DFT (r2SCAN) gives the (123) surface of Y3Ag3Ga8 in Immm (ending in Ga over Ga and YAgGa) an outer atoms move out from slab middle (Ga) of 0.02 Å. DFT (r2SCAN) gives the (101) face of FeCoSn$_{2}$ in P2/m (terminated by half a plane of Sn, with half a plane of Fe, half a plane of Sn and 2 Sn beneath) an outer atoms move out from slab middle (Sn) of 0.01 Å. DFT (r2SCAN) predicts that the (110) face of Tl$_{2}$Fe$_{3}$S$_{4}$ in Ibam (Fe-terminated, with 2 S, Tl and Fe beneath) has an outer atoms move out from slab middle (Fe) of -2.21 Å. r2SCAN+rVV10 gives the (010) face of C$_{16}$H$_{20}$Cl$_{2}$FeMnN$_{6}$O$_{2}$ in P-1 (H-terminated, with N beneath) an outer atoms move out from slab middle (H) of 0.05 Å. DFT (r2SCAN) gives the (001) face of La$_{4}$Cu$_{6}$MnS$_{10}$ in P-1 (terminated by half a plane of S, with Cu beneath) an outer atoms move out from slab middle (S) of -0.10 Å. DFT (r2SCAN) predicts that the (111) face of V$_{6}$SiSb in Pm-3 (terminated by half a plane of Si, with 3 V beneath) has an outer atoms move out from slab middle (Si) of -0.38 Å. DFT (r2SCAN) predicts that the (210) face of rock-salt magnesium selenide (MgSe-terminated, with MgSe beneath) has an outer atoms move out from slab middle (Mg) of -0.27 Å and an outer atoms move out from slab middle (Se) of 0.10 Å. r2SCAN+rVV10 gives the (100) face of tin(II) metaphosphate in P2$_{1}$/c (Sn-terminated, with O beneath) an outer atoms move out from slab middle (Sn) of -0.02 Å. r2SCAN+rVV10 gives the (10-10) face of BaCuSb in P6$_{3}$/mmc (terminated by Cu (out of CuSb), with Sb (out of CuSb) and 2 Ba beneath) an outer atoms move out from slab middle (Cu) of -0.46 Å. DFT (r2SCAN) gives the (10-11) surface of ZrCo3B2 in R-3m (ending in half a plane of Co over 2 B) an outer atoms move out from slab middle (Co) of -0.26 Å. DFT (r2SCAN) predicts that the (100) surface of Sc2Mo3O12 in Pbcn (ending in O over O and MoO) has an outer atoms move out from slab middle (O) of -0.13 Å. DFT (r2SCAN) predicts that the (010) face of alpha-VIr (terminated by half a plane of V, with Ir beneath) has an outer atoms move out from slab middle (V) of -0.19 Å. r2SCAN+rVV10 gives the (0001) face of Y$_{3}$C$_{2}$ in R-3m (Y-terminated, with C beneath) an outer atoms move out from slab middle (Y) of -0.04 Å. DFT (r2SCAN) predicts that the (10-10) face of La$_{3}$CoGaS$_{7}$ in P6$_{3}$ (S-terminated, with S and La beneath) has an outer atoms move out from slab middle (S) of -0.23 Å. DFT (r2SCAN) predicts that the (101) surface of TaNb4C4 in I4/m (ending in Nb over C and Nb) has an outer atoms move out from slab middle (Nb) of -0.20 Å. r2SCAN+U predicts that the (010) surface of orthorhombic FeGaO3 in Pna21 (ending in O over half a plane of O and Fe) has an outer atoms move out from slab middle (O) of 0.06 Å.